Relaxed structures from a DFT study of Ta on Nb's site at the 1/2⟨111⟩ edge dislocation in Nb (Im-3m)

They can include metastable forms and reference structures, such as a clean host or a free molecule. Learned potentials proposed many of the starting structures, and made any amorphous part.

The defect in the dipole's cell (Nb413Ta), relaxed in PBEsol with the first 229 atoms held:
414
Lattice="32.6508 0 0 0.5205 27.8185 -2.6723 0 0 8.0168" pbc="T T T"
Nb 30.641 17.416 -1.363
Nb 0.674 17.587 -1.374
Nb 3.41 17.716 -1.375
Nb 6.192 17.789 -1.361
Nb 30.101 22.166 -1.311
Nb 33.038 22.281 -1.326
Nb 3.279 22.367 -1.34
Nb 6.155 22.422 -1.344
Nb 29.822 26.549 -1.328
Nb 32.827 26.71 -1.335
Nb 3.171 26.859 -1.346
Nb 6.121 26.969 -1.348
Nb 3.302 5.685 -0.053
Nb 6.39 5.885 -0.086
Nb 30.233 0.993 -0.014
Nb 0.581 1.146 -0.026
Nb 3.584 1.307 -0.032
Nb 6.557 1.438 -0.029
Nb 21.5 5.403 -0.008
Nb 24.36 5.384 -0.013
Nb 27.224 5.407 -0.016
Nb 30.104 5.469 -0.021
Nb 0.351 5.561 -0.037
Nb 15.724 5.557 0.021
Nb 12.765 5.692 0.037
Nb 21.573 10.046 -0.038
Nb 24.371 10.016 -0.019
Nb 27.172 10.042 0.006
Nb 18.805 10.137 -0.041
Nb 29.946 10.129 0.016
Nb 16.091 10.279 -0.03
Nb 32.67 10.267 0.012
Nb 2.693 10.448 0
Nb 13.425 10.468 -0.014
Nb 5.356 10.669 -0.003
Nb 10.761 10.688 -0.009
Nb 8.059 10.792 -0.005
Nb 29.842 14.923 -0.013
Nb 32.517 15.11 -0.025
Nb 2.559 15.285 -0.034
Nb 5.293 15.411 -0.029
Nb 8.061 15.461 -0.008
Nb 32.262 19.936 -0.008
Nb 2.405 20.04 -0.023
Nb 5.227 20.105 -0.019
Nb 31.93 24.455 0.021
Nb 2.25 24.59 0.007
Nb 5.172 24.683 -0.001
Nb 9.659 5.895 0.06
Nb 4.67 8.166 1.25
Nb 7.227 8.385 1.241
Nb 26.281 3.11 1.319
Nb 29.187 3.184 1.31
Nb 32.135 3.3 1.299
Nb 2.482 3.455 1.286
Nb 5.515 3.633 1.29
Nb 8.533 3.694 1.328
Nb 20.587 7.726 1.312
Nb 23.418 7.691 1.316
Nb 26.255 7.699 1.328
Nb 29.085 7.746 1.334
Nb 17.778 7.8 1.318
Nb 31.895 7.833 1.331
Nb 15.009 7.916 1.344
Nb 2.006 7.959 1.305
Nb 26.223 12.377 1.333
Nb 28.975 12.471 1.346
Nb 31.684 12.628 1.341
Nb 1.711 12.812 1.332
Nb 4.395 12.996 1.317
Nb 7.131 13.103 1.322
Nb 9.905 13.091 1.343
Nb 31.532 17.478 1.306
Nb 1.579 17.634 1.296
Nb 4.333 17.747 1.3
Nb 7.125 17.8 1.319
Nb 1.353 22.313 1.34
Nb 4.239 22.39 1.33
Nb 7.11 22.431 1.327
Nb 30.823 26.603 1.343
Nb 1.178 26.762 1.334
Nb 4.16 26.903 1.324
Nb 7.095 26.991 1.324
Nb 12.324 8.103 1.392
Nb 9.76 8.363 1.449
Nb 31.087 22.209 1.356
Nb 1.583 1.199 2.643
Nb 4.579 1.356 2.639
Nb 7.54 1.46 2.65
Nb 31.067 5.497 2.647
Nb 1.327 5.598 2.631
Nb 4.307 5.744 2.611
Nb 7.445 5.911 2.619
Nb 22.504 10.029 2.639
Nb 19.723 10.1 2.63
Nb 16.988 10.227 2.637
Nb 0.761 15.171 2.644
Nb 3.465 15.334 2.638
Nb 6.213 15.436 2.649
Nb 3.344 20.066 2.65
Nb 28.252 0.904 2.662
Nb 31.23 1.042 2.654
Nb 22.454 5.392 2.662
Nb 25.314 5.388 2.658
Nb 28.182 5.424 2.655
Nb 13.761 5.641 2.702
Nb 10.708 5.841 2.738
Nb 25.306 10.019 2.662
Nb 28.101 10.064 2.683
Nb 30.86 10.171 2.688
Nb 0.913 10.322 2.68
Nb 14.311 10.4 2.653
Nb 3.578 10.52 2.668
Nb 11.655 10.622 2.663
Nb 6.257 10.727 2.669
Nb 8.96 10.781 2.669
Nb 28.047 14.807 2.669
Nb 30.734 14.987 2.653
Nb 8.987 15.458 2.673
Nb 30.434 19.843 2.684
Nb 0.537 19.975 2.656
Nb 6.172 20.118 2.656
Nb 29.923 24.346 2.7
Nb 32.925 24.504 2.688
Nb 3.228 24.626 2.676
Nb 6.139 24.705 2.668
Nb 5.519 8.267 3.889
Nb 27.246 3.13 3.988
Nb 30.165 3.218 3.98
Nb 0.478 3.348 3.967
Nb 3.492 3.516 3.958
Nb 6.523 3.672 3.973
Nb 9.539 3.677 4.014
Nb 21.529 7.71 3.985
Nb 24.364 7.689 3.992
Nb 27.2 7.711 4.003
Nb 18.711 7.77 3.987
Nb 30.025 7.771 4.008
Nb 0.172 7.871 3.996
Nb 15.926 7.873 4.006
Nb 2.905 8.016 3.965
Nb 13.208 8.029 4.043
Nb 8.07 8.384 3.988
Nb 24.373 12.36 3.989
Nb 27.144 12.4 4.012
Nb 29.883 12.518 4.019
Nb 32.579 12.689 4.011
Nb 2.602 12.876 4
Nb 5.299 13.046 3.986
Nb 8.057 13.111 4.001
Nb 10.819 13.059 4.019
Nb 29.754 17.349 3.986
Nb 32.425 17.535 3.974
Nb 2.492 17.678 3.969
Nb 5.261 17.772 3.977
Nb 8.06 17.805 4
Nb 32.066 22.247 4.025
Nb 2.317 22.342 4.008
Nb 5.198 22.408 4.001
Nb 31.825 26.657 4.012
Nb 2.176 26.812 4.002
Nb 5.144 26.94 3.997
Nb 8.065 27.003 3.995
Nb 10.613 8.295 4.126
Nb 29.24 0.946 5.333
Nb 32.231 1.093 5.322
Nb 2.585 1.254 5.315
Nb 5.571 1.402 5.312
Nb 8.523 1.462 5.334
Nb 23.407 5.386 5.333
Nb 26.268 5.395 5.329
Nb 29.142 5.445 5.326
Nb 32.032 5.528 5.313
Nb 2.31 5.639 5.299
Nb 5.342 5.82 5.266
Nb 23.437 10.02 5.318
Nb 26.24 10.027 5.343
Nb 20.645 10.069 5.304
Nb 17.893 10.18 5.306
Nb 15.199 10.337 5.321
Nb 1.804 10.383 5.349
Nb 12.541 10.544 5.335
Nb 4.464 10.599 5.34
Nb 9.86 10.743 5.339
Nb 7.158 10.771 5.339
Nb 28.947 14.862 5.337
Nb 31.625 15.049 5.323
Nb 1.658 15.23 5.313
Nb 4.376 15.377 5.312
Nb 7.136 15.454 5.328
Nb 31.343 19.893 5.346
Nb 1.47 20.009 5.324
Nb 4.285 20.088 5.324
Nb 7.117 20.128 5.332
Nb 4.203 24.656 5.346
Nb 7.102 24.72 5.337
Nb 14.746 5.596 5.37
Nb 11.752 5.76 5.393
Nb 8.58 5.912 5.356
Nb 29.026 10.093 5.359
Nb 31.768 10.217 5.36
Nb 30.93 24.403 5.37
Nb 1.266 24.55 5.356
Nb 31.147 3.257 6.648
Nb 1.477 3.4 6.634
Nb 4.504 3.579 6.631
Nb 3.794 8.084 6.621
Nb 6.368 8.347 6.551
Nb 28.215 3.155 6.657
Nb 10.547 3.64 6.699
Nb 7.53 3.692 6.659
Nb 19.647 7.746 6.658
Nb 22.473 7.699 6.658
Nb 25.31 7.691 6.669
Nb 28.143 7.726 6.677
Nb 16.848 7.834 6.669
Nb 30.961 7.8 6.679
Nb 1.093 7.912 6.66
Nb 14.101 7.968 6.701
Nb 8.903 8.386 6.742
Nb 25.299 12.364 6.67
Nb 28.062 12.431 6.688
Nb 30.786 12.571 6.689
Nb 0.82 12.751 6.68
Nb 3.497 12.938 6.667
Nb 11.725 13.014 6.689
Nb 6.211 13.083 6.66
Nb 8.982 13.107 6.681
Nb 11.458 8.194 6.768
Nb 25.285 17.039 -1.355
Nb 22.584 17.096 -1.354
Nb 27.982 17.197 -1.356
Nb 19.908 17.302 -1.351
Nb 23.784 21.913 -1.39
Nb 20.638 22.088 -1.39
Nb 17.668 22.238 -1.391
Nb 14.762 22.342 -1.367
Nb 11.88 22.409 -1.353
Nb 23.891 26.363 -1.353
Nb 20.929 26.482 -1.363
Nb 17.925 26.646 -1.359
Nb 14.923 26.809 -1.354
Nb 11.954 26.942 -1.352
Nb 9.033 27.004 -1.351
Nb 17.246 17.504 -1.335
Nb 14.547 17.658 -1.321
Nb 8.994 17.804 -1.337
Nb 11.789 17.763 -1.32
Nb 27.048 21.975 -1.275
Nb 9.017 22.437 -1.348
Nb 26.84 26.405 -1.327
Nb 21.852 19.557 -0.134
Nb 19.241 19.803 -0.059
Nb 19.836 24.329 -0.054
Nb 24.355 0.816 -0.009
Nb 21.44 0.858 -0.006
Nb 27.271 0.869 -0.011
Nb 18.481 0.981 -0.003
Nb 15.48 1.141 0.004
Nb 12.476 1.31 0.004
Nb 9.505 1.443 -0.002
Nb 18.624 5.462 0.002
Nb 24.378 14.71 -0.02
Nb 21.622 14.775 -0.035
Nb 27.141 14.761 -0.002
Nb 18.927 14.946 -0.018
Nb 16.256 15.134 0
Nb 13.566 15.307 0.016
Nb 10.831 15.424 0.013
Nb 24.399 19.437 -0.033
Nb 29.541 19.783 0.025
Nb 16.519 19.968 -0.015
Nb 8.063 20.132 -0.009
Nb 10.899 20.117 -0.001
Nb 13.723 20.061 -0.003
Nb 25.881 24.14 0.008
Nb 22.864 24.155 -0.032
Nb 28.911 24.283 0.027
Nb 16.832 24.486 -0.035
Nb 13.867 24.625 -0.031
Nb 8.064 24.729 -0.011
Nb 10.952 24.706 -0.021
Nb 26.943 19.522 0.103
Nb 20.501 3.146 1.34
Nb 23.394 3.093 1.328
Nb 17.57 3.249 1.349
Nb 20.691 12.442 1.294
Nb 23.449 12.366 1.308
Nb 17.977 12.588 1.302
Nb 15.299 12.77 1.318
Nb 12.624 12.958 1.338
Nb 23.483 17.05 1.315
Nb 26.185 17.077 1.316
Nb 20.793 17.224 1.32
Nb 28.87 17.274 1.317
Nb 18.137 17.442 1.332
Nb 15.454 17.613 1.347
Nb 9.928 17.797 1.343
Nb 24.924 21.909 1.346
Nb 21.674 22.005 1.253
Ta 18.655 22.191 1.288
Nb 15.725 22.311 1.3
Nb 9.969 22.432 1.323
Nb 12.837 22.391 1.316
Nb 21.92 26.428 1.312
Nb 24.873 26.358 1.331
Nb 27.83 26.449 1.347
Nb 18.929 26.593 1.312
Nb 15.922 26.756 1.314
Nb 12.936 26.906 1.32
Nb 10.002 26.993 1.32
Nb 14.586 3.4 1.364
Nb 11.555 3.588 1.362
Nb 12.713 17.734 1.354
Nb 28.093 22.053 1.379
Nb 22.695 19.478 2.529
Nb 22.533 14.74 2.639
Nb 19.821 14.884 2.648
Nb 20.121 19.752 2.596
Nb 17.429 19.916 2.644
Nb 20.836 24.249 2.619
Nb 17.817 24.455 2.633
Nb 14.843 24.588 2.638
Nb 11.918 24.685 2.647
Nb 22.415 0.835 2.665
Nb 25.323 0.824 2.662
Nb 19.475 0.933 2.667
Nb 16.483 1.086 2.674
Nb 13.477 1.254 2.676
Nb 10.491 1.408 2.675
Nb 19.585 5.438 2.67
Nb 16.696 5.521 2.687
Nb 25.303 14.714 2.66
Nb 17.147 15.072 2.667
Nb 14.467 15.253 2.684
Nb 11.748 15.393 2.689
Nb 25.231 19.433 2.721
Nb 27.787 19.622 2.747
Nb 14.654 20.033 2.668
Nb 9.008 20.132 2.667
Nb 11.842 20.102 2.672
Nb 23.868 24.131 2.653
Nb 26.889 24.173 2.692
Nb 9.026 24.729 2.658
Nb 22.728 21.943 3.919
Nb 21.468 3.122 4.008
Nb 24.356 3.092 3.997
Nb 18.552 3.209 4.018
Nb 15.586 3.345 4.031
Nb 12.568 3.525 4.036
Nb 21.606 12.408 3.969
Nb 18.876 12.533 3.97
Nb 16.19 12.708 3.985
Nb 13.518 12.897 4.004
Nb 24.383 17.03 3.988
Nb 27.087 17.131 3.986
Nb 21.683 17.155 3.993
Nb 19.025 17.377 3.998
Nb 16.354 17.56 4.015
Nb 13.632 17.699 4.026
Nb 10.86 17.783 4.021
Nb 29.105 22.118 4.04
Nb 19.646 22.15 3.96
Nb 16.701 22.278 3.955
Nb 8.063 22.437 3.998
Nb 10.924 22.423 3.993
Nb 13.801 22.369 3.984
Nb 22.907 26.388 3.985
Nb 25.855 26.373 4.012
Nb 19.932 26.533 3.983
Nb 28.824 26.497 4.018
Nb 16.922 26.704 3.987
Nb 13.927 26.86 3.993
Nb 10.976 26.972 3.992
Nb 25.999 21.923 4.065
Nb 23.557 19.44 5.237
Nb 21.001 19.663 5.246
Nb 23.385 0.818 5.337
Nb 26.294 0.843 5.334
Nb 20.46 0.891 5.339
Nb 17.483 1.033 5.344
Nb 14.478 1.198 5.349
Nb 11.482 1.362 5.349
Nb 20.543 5.418 5.339
Nb 23.453 14.719 5.317
Nb 26.226 14.73 5.339
Nb 20.718 14.827 5.314
Nb 18.037 15.009 5.333
Nb 18.341 19.87 5.303
Nb 15.587 20.001 5.335
Nb 9.954 20.126 5.342
Nb 12.783 20.084 5.343
Nb 24.875 24.126 5.339
Nb 21.856 24.198 5.299
Nb 18.824 24.389 5.295
Nb 15.83 24.543 5.309
Nb 9.988 24.722 5.328
Nb 12.888 24.658 5.317
Nb 17.661 5.49 5.353
Nb 15.363 15.196 5.351
Nb 9.91 15.446 5.353
Nb 12.659 15.353 5.362
Nb 26.09 19.455 5.444
Nb 28.655 19.71 5.389
Nb 27.899 24.222 5.371
Nb 22.526 12.383 6.646
Nb 19.78 12.484 6.639
Nb 22.433 3.104 6.676
Nb 25.318 3.097 6.666
Nb 19.529 3.174 6.687
Nb 16.581 3.295 6.698
Nb 13.58 3.459 6.709
Nb 17.081 12.647 6.652
Nb 14.409 12.833 6.669

The defect in the dipole's cell (Nb413Ta), relaxed in PBEsol with the first 230 atoms held:
414
Lattice="32.6508 0 0 0.5205 27.8185 -2.6723 0 0 8.0168" pbc="T T T"
Nb 17.668 22.239 -1.383
Nb 14.759 22.342 -1.365
Nb 11.879 22.409 -1.353
Nb 17.927 26.644 -1.361
Nb 14.924 26.809 -1.356
Nb 11.954 26.943 -1.353
Nb 9.033 27.004 -1.351
Nb 17.246 17.505 -1.334
Nb 14.547 17.658 -1.321
Nb 8.995 17.804 -1.336
Nb 11.789 17.762 -1.32
Nb 9.017 22.437 -1.348
Nb 3.302 5.685 -0.053
Nb 6.39 5.885 -0.086
Nb 18.482 0.978 -0.004
Nb 15.481 1.141 0.003
Nb 12.477 1.31 0.004
Nb 6.557 1.438 -0.029
Nb 9.505 1.443 -0.002
Nb 21.5 5.403 -0.008
Nb 24.36 5.384 -0.013
Nb 18.624 5.462 0.002
Nb 0.351 5.561 -0.037
Nb 15.724 5.557 0.021
Nb 12.765 5.692 0.037
Nb 21.573 10.046 -0.038
Nb 24.371 10.016 -0.019
Nb 27.172 10.042 0.006
Nb 18.805 10.137 -0.041
Nb 29.946 10.129 0.016
Nb 16.091 10.279 -0.03
Nb 32.67 10.267 0.012
Nb 2.693 10.448 0
Nb 13.425 10.468 -0.014
Nb 5.356 10.669 -0.003
Nb 10.761 10.688 -0.009
Nb 8.059 10.792 -0.005
Nb 18.927 14.946 -0.017
Nb 16.256 15.135 0.001
Nb 13.566 15.306 0.016
Nb 10.831 15.423 0.014
Nb 8.061 15.461 -0.008
Nb 16.51 19.962 -0.017
Nb 8.063 20.132 -0.009
Nb 10.899 20.116 -0.001
Nb 13.72 20.061 -0.001
Nb 16.822 24.494 -0.044
Nb 13.863 24.626 -0.031
Nb 8.065 24.728 -0.011
Nb 10.952 24.707 -0.021
Nb 9.659 5.895 0.06
Nb 4.67 8.166 1.25
Nb 7.227 8.385 1.241
Nb 20.5 3.145 1.339
Nb 17.57 3.249 1.349
Nb 5.515 3.633 1.29
Nb 8.533 3.694 1.328
Nb 20.587 7.726 1.312
Nb 23.418 7.691 1.316
Nb 26.255 7.699 1.328
Nb 29.085 7.746 1.334
Nb 17.778 7.8 1.318
Nb 31.895 7.833 1.331
Nb 15.009 7.916 1.344
Nb 2.006 7.959 1.305
Nb 20.691 12.442 1.295
Nb 17.977 12.588 1.302
Nb 15.299 12.77 1.318
Nb 4.395 12.996 1.317
Nb 12.624 12.958 1.338
Nb 7.131 13.103 1.322
Nb 9.905 13.091 1.343
Nb 18.135 17.444 1.333
Nb 15.454 17.611 1.349
Nb 7.125 17.8 1.319
Nb 9.928 17.796 1.343
Nb 15.723 22.312 1.301
Nb 9.97 22.432 1.323
Nb 12.837 22.391 1.317
Nb 15.924 26.755 1.314
Nb 12.938 26.906 1.319
Nb 7.095 26.991 1.324
Nb 10.002 26.994 1.32
Nb 14.587 3.4 1.363
Nb 11.556 3.588 1.361
Nb 12.324 8.103 1.392
Nb 9.76 8.363 1.449
Nb 12.713 17.734 1.354
Nb 7.54 1.46 2.65
Nb 31.067 5.497 2.647
Nb 1.327 5.598 2.631
Nb 4.307 5.744 2.611
Nb 7.445 5.911 2.619
Nb 22.504 10.029 2.639
Nb 19.723 10.1 2.63
Nb 16.988 10.227 2.637
Nb 19.82 14.884 2.649
Nb 6.213 15.436 2.649
Nb 17.428 19.921 2.644
Nb 17.82 24.44 2.623
Nb 14.843 24.587 2.638
Nb 11.918 24.685 2.648
Nb 16.484 1.085 2.673
Nb 13.477 1.254 2.675
Nb 10.491 1.409 2.674
Nb 19.585 5.438 2.669
Nb 22.454 5.392 2.662
Nb 25.314 5.388 2.658
Nb 16.697 5.521 2.687
Nb 13.761 5.641 2.702
Nb 10.708 5.841 2.738
Nb 25.306 10.019 2.662
Nb 28.101 10.064 2.683
Nb 30.86 10.171 2.688
Nb 0.913 10.322 2.68
Nb 14.311 10.4 2.653
Nb 3.578 10.52 2.668
Nb 11.655 10.622 2.663
Nb 6.257 10.727 2.669
Nb 8.96 10.781 2.669
Nb 17.146 15.073 2.667
Nb 14.467 15.253 2.684
Nb 11.748 15.392 2.689
Nb 8.987 15.458 2.673
Nb 14.654 20.033 2.669
Nb 9.008 20.131 2.667
Nb 11.842 20.102 2.672
Nb 9.026 24.729 2.659
Nb 5.519 8.267 3.889
Nb 21.468 3.121 4.008
Nb 18.552 3.208 4.018
Nb 15.587 3.345 4.031
Nb 3.492 3.516 3.958
Nb 12.568 3.525 4.036
Nb 6.523 3.672 3.973
Nb 9.539 3.677 4.014
Nb 21.529 7.71 3.985
Nb 24.364 7.689 3.992
Nb 27.2 7.711 4.003
Nb 18.711 7.77 3.987
Nb 30.025 7.771 4.008
Nb 0.172 7.871 3.996
Nb 15.926 7.873 4.006
Nb 2.905 8.016 3.965
Nb 13.208 8.029 4.043
Nb 8.07 8.384 3.988
Nb 21.606 12.408 3.969
Nb 18.876 12.534 3.97
Nb 16.19 12.708 3.986
Nb 13.518 12.897 4.004
Nb 5.299 13.046 3.986
Nb 8.057 13.111 4.001
Nb 10.819 13.059 4.019
Nb 16.354 17.561 4.016
Nb 13.632 17.699 4.026
Nb 8.06 17.805 4
Nb 10.86 17.782 4.021
Nb 16.693 22.278 3.967
Nb 8.063 22.436 3.999
Nb 10.923 22.423 3.994
Nb 13.797 22.369 3.985
Nb 16.925 26.699 3.984
Nb 13.928 26.86 3.991
Nb 8.065 27.003 3.995
Nb 10.976 26.972 3.992
Nb 10.613 8.295 4.126
Nb 17.484 1.03 5.343
Nb 14.479 1.197 5.348
Nb 5.571 1.402 5.312
Nb 11.483 1.362 5.349
Nb 8.523 1.462 5.334
Nb 20.543 5.418 5.339
Nb 23.407 5.386 5.333
Nb 26.268 5.395 5.329
Nb 32.032 5.528 5.313
Nb 2.31 5.639 5.299
Nb 5.342 5.82 5.266
Nb 23.437 10.02 5.318
Nb 26.24 10.027 5.343
Nb 20.645 10.069 5.304
Nb 17.893 10.18 5.306
Nb 15.199 10.337 5.321
Nb 1.804 10.383 5.349
Nb 12.541 10.544 5.335
Nb 4.464 10.599 5.34
Nb 9.86 10.743 5.339
Nb 7.158 10.771 5.339
Nb 18.036 15.011 5.334
Nb 7.136 15.454 5.328
Nb 15.585 20 5.336
Nb 9.954 20.126 5.343
Nb 12.782 20.083 5.344
Nb 15.83 24.543 5.306
Nb 9.988 24.722 5.328
Nb 12.888 24.658 5.317
Nb 17.661 5.49 5.352
Nb 14.746 5.596 5.37
Nb 11.752 5.76 5.393
Nb 8.58 5.912 5.356
Nb 29.026 10.093 5.359
Nb 31.768 10.217 5.36
Nb 15.363 15.196 5.351
Nb 9.91 15.445 5.353
Nb 12.66 15.353 5.362
Nb 4.504 3.579 6.631
Nb 3.794 8.084 6.621
Nb 6.368 8.347 6.551
Nb 22.526 12.383 6.646
Nb 19.78 12.485 6.64
Nb 19.529 3.174 6.687
Nb 16.581 3.294 6.699
Nb 13.58 3.459 6.709
Nb 10.547 3.64 6.699
Nb 7.53 3.692 6.659
Nb 19.647 7.746 6.658
Nb 22.473 7.699 6.658
Nb 25.31 7.691 6.669
Nb 28.143 7.726 6.677
Nb 16.848 7.834 6.669
Nb 30.961 7.8 6.679
Nb 1.093 7.912 6.66
Nb 14.101 7.968 6.701
Nb 8.903 8.386 6.742
Nb 17.082 12.647 6.652
Nb 14.409 12.833 6.669
Nb 3.497 12.938 6.667
Nb 11.725 13.014 6.689
Nb 6.211 13.083 6.66
Nb 8.982 13.107 6.681
Nb 11.458 8.194 6.768
Nb 25.283 17.039 -1.353
Nb 22.581 17.094 -1.352
Nb 27.98 17.195 -1.354
Nb 30.642 17.416 -1.362
Nb 0.672 17.588 -1.374
Nb 3.408 17.717 -1.376
Nb 6.191 17.79 -1.361
Nb 23.803 21.912 -1.387
Nb 20.652 22.086 -1.402
Nb 20.928 26.476 -1.362
Nb 19.906 17.304 -1.349
Nb 27.066 21.978 -1.287
Nb 30.102 22.164 -1.303
Nb 33.035 22.282 -1.324
Nb 3.277 22.367 -1.34
Nb 6.154 22.422 -1.344
Nb 23.891 26.363 -1.349
Nb 26.839 26.411 -1.325
Nb 29.825 26.551 -1.331
Nb 32.829 26.709 -1.337
Nb 3.171 26.858 -1.348
Nb 6.121 26.969 -1.348
Nb 21.845 19.557 -0.133
Nb 19.237 19.815 -0.053
Nb 19.837 24.318 -0.05
Nb 24.353 0.817 -0.008
Nb 21.439 0.858 -0.005
Nb 27.271 0.873 -0.011
Nb 30.234 0.994 -0.016
Nb 0.583 1.145 -0.027
Nb 3.585 1.306 -0.033
Nb 27.224 5.408 -0.016
Nb 30.104 5.47 -0.021
Nb 24.378 14.71 -0.019
Nb 21.621 14.776 -0.034
Nb 27.141 14.762 -0.001
Nb 29.843 14.922 -0.013
Nb 32.517 15.111 -0.025
Nb 2.558 15.286 -0.034
Nb 5.292 15.412 -0.029
Nb 24.392 19.437 -0.027
Nb 29.538 19.78 0.028
Nb 32.26 19.937 -0.008
Nb 2.404 20.041 -0.022
Nb 5.227 20.106 -0.019
Nb 25.886 24.141 0.011
Nb 22.87 24.154 -0.031
Nb 28.913 24.29 0.027
Nb 31.93 24.456 0.018
Nb 2.249 24.59 0.007
Nb 5.172 24.683 -0.002
Nb 26.938 19.526 0.105
Nb 23.394 3.094 1.328
Nb 26.281 3.111 1.318
Nb 29.188 3.185 1.31
Nb 32.136 3.3 1.299
Nb 2.482 3.455 1.286
Nb 23.449 12.366 1.308
Nb 26.223 12.378 1.333
Nb 28.975 12.471 1.346
Nb 31.684 12.629 1.342
Nb 1.711 12.813 1.332
Nb 23.481 17.05 1.317
Nb 26.183 17.079 1.318
Nb 20.79 17.225 1.322
Nb 28.866 17.275 1.32
Nb 31.531 17.478 1.307
Nb 1.578 17.635 1.297
Nb 4.332 17.748 1.3
Nb 24.937 21.91 1.35
Nb 21.689 22.006 1.252
Nb 18.653 22.197 1.285
Nb 1.349 22.314 1.342
Nb 4.238 22.39 1.33
Nb 7.109 22.432 1.327
Nb 21.921 26.426 1.312
Nb 24.874 26.358 1.334
Nb 27.83 26.454 1.347
Nb 18.93 26.586 1.311
Nb 30.827 26.609 1.339
Nb 1.179 26.762 1.331
Nb 4.16 26.903 1.324
Nb 28.094 22.057 1.37
Nb 31.079 22.21 1.368
Nb 22.695 19.476 2.531
Nb 1.585 1.199 2.643
Nb 4.58 1.356 2.639
Nb 22.532 14.739 2.64
Nb 0.76 15.172 2.644
Nb 3.464 15.335 2.638
Nb 20.124 19.745 2.601
Nb 20.851 24.252 2.624
Nb 22.414 0.834 2.666
Nb 25.322 0.825 2.663
Nb 19.474 0.93 2.667
Nb 28.253 0.907 2.66
Nb 31.232 1.042 2.652
Nb 28.182 5.424 2.656
Nb 25.303 14.714 2.661
Nb 28.046 14.807 2.669
Nb 30.734 14.987 2.655
Nb 25.23 19.434 2.725
Nb 30.432 19.84 2.686
Nb 0.535 19.975 2.657
Nb 3.342 20.066 2.65
Nb 6.171 20.119 2.655
Nb 23.88 24.131 2.655
Nb 26.904 24.171 2.698
Nb 29.926 24.361 2.691
Nb 32.925 24.507 2.687
Nb 3.227 24.626 2.676
Nb 6.138 24.704 2.668
Nb 27.786 19.631 2.752
Nb 22.739 21.94 3.921
Nb 24.355 3.092 3.997
Nb 27.246 3.131 3.987
Nb 30.165 3.219 3.98
Nb 0.479 3.348 3.966
Nb 24.373 12.36 3.989
Nb 27.144 12.4 4.012
Nb 29.883 12.518 4.019
Nb 32.579 12.689 4.011
Nb 2.602 12.876 3.999
Nb 24.382 17.028 3.99
Nb 27.085 17.13 3.988
Nb 21.682 17.154 3.994
Nb 29.752 17.348 3.988
Nb 19.022 17.378 4
Nb 32.423 17.537 3.975
Nb 2.491 17.679 3.968
Nb 5.26 17.772 3.977
Nb 19.646 22.149 3.951
Ta 29.103 22.111 4.037
Nb 32.061 22.246 4.025
Nb 2.315 22.342 4.008
Nb 5.197 22.408 4.001
Nb 22.908 26.388 3.987
Nb 25.857 26.375 4.013
Nb 19.932 26.53 3.982
Nb 28.826 26.505 4.017
Nb 31.827 26.659 4.013
Nb 2.177 26.812 4
Nb 5.144 26.94 3.996
Nb 26.02 21.921 4.066
Nb 23.551 19.436 5.241
Nb 20.997 19.66 5.245
Nb 23.385 0.819 5.338
Nb 26.295 0.846 5.334
Nb 20.46 0.889 5.339
Nb 29.241 0.95 5.332
Nb 32.233 1.095 5.32
Nb 2.586 1.254 5.314
Nb 29.142 5.446 5.326
Nb 23.452 14.718 5.318
Nb 26.225 14.728 5.34
Nb 20.717 14.826 5.314
Nb 28.947 14.862 5.337
Nb 31.626 15.049 5.323
Nb 1.657 15.232 5.312
Nb 4.375 15.378 5.312
Nb 18.34 19.873 5.304
Nb 31.335 19.898 5.344
Nb 1.465 20.01 5.325
Nb 4.283 20.089 5.324
Nb 7.116 20.128 5.331
Nb 24.881 24.126 5.34
Nb 21.862 24.196 5.301
Nb 18.826 24.383 5.293
Nb 4.202 24.656 5.345
Nb 7.102 24.72 5.337
Nb 26.082 19.454 5.448
Nb 28.648 19.701 5.396
Nb 27.899 24.233 5.376
Nb 30.919 24.395 5.362
Nb 1.261 24.549 5.355
Nb 31.148 3.258 6.648
Nb 1.477 3.4 6.633
Nb 22.431 3.104 6.676
Nb 25.317 3.098 6.666
Nb 28.215 3.156 6.657
Nb 25.299 12.363 6.67
Nb 28.062 12.431 6.688
Nb 30.786 12.571 6.689
Nb 0.82 12.751 6.68
